At the PBEsol (partly with r2SCAN force constants) + T-matrix and Boltzmann transport level, a substitutional vanadium impurity at the Si site in 3C-SiC (space group F-43m) (1E20 defects/cc, defect charge +1, free-carrier scattering off) (remark: the same calculation in r2SCAN missed its lab check on dopants that give free carriers; from a small supercell, whose images affect the defect strongly) shows an average inverse relaxation time for phonon-defect scattering at 2 THz (mass term only) of 0.054 ns⁻¹, an average inverse relaxation time for phonon-defect scattering at 3 THz (mass term only) of 0.33 ns⁻¹, an average inverse relaxation time for phonon-defect scattering at 4 THz (mass term only) of 1.3 ns⁻¹, an average inverse relaxation time for phonon-defect scattering at 6 THz (mass term only) of 17 ns⁻¹, an average inverse relaxation time for phonon-defect scattering at 8 THz (mass term only) of 67 ns⁻¹ and an average inverse relaxation time for phonon-defect scattering at 12 THz (mass term only) of 32 ns⁻¹.